DFT results

* Ti3P [P42/n], (120) surface: DFT-r2SCAN surface energy 2.16 J/m2